Compound	Space group	System	Method	Remark	Total magnetic moment per atom [μ_B/atom]
YMnSiN	P4/nmm	-	r2SCAN meta-GGA	-	0.4
EuFCl	P4/nmm	(100) surface, 4.0 Å film	HSE06 hybrid DFT	-	2.3
Rh3Cu2Ag2	#63	-	DFT-LDA	-	0.0
Co2V2O7 (010)	#12	8.5 Å thin film	HSE06 hybrid DFT	-	0.5
TlCrBF6	P1	-	HSE06 hybrid DFT	-	0.4
Ni5AuInCo	#71	-	r2SCAN meta-GGA	-	0.6
Nb5WMn4	P4/mmm	(110) surface, 6.5 Å film	r²SCAN+rVV10	-	0.7
Co5Ni	#6	-	OFR2	-	1.5
Pt3Ni7 (110)	#25	4.2 Å thin film	HSE06 hybrid DFT	doubtful: the cells may be in different spin or electronic states, so their differences needn't come from the stated change	0.8
ScCu4P2	-	slab cut parallel to the (11-20) plane, approximately 8 Å thick, indexed in the ordered unit cell, with Co on the outermost Cu sites	r2SCAN meta-GGA	-	0.5
ZrMnGe (010)	#62	7.4 Å thin film	rev-vdW-DF2	-	0.7
Cr2TeO6	-	slab cut parallel to the (001) plane, thickness ≈ 9 Å, S substituted for the outermost O	HSE06 hybrid DFT	-	0.4
tetragonal antiperovskite Cr3NAs	-	-	HSE12	-	0.8
Fe2AgS3 (010)	#14	9.2 Å thin film	HISS	-	0.9
CoTeO3	Pnma	(100) surface, 12.0 Å film	HISS	not the ground state	0.6
CoNi2Cu (11-20)	#166	4.9 Å thin film	PBEsol+SOC	-	0.8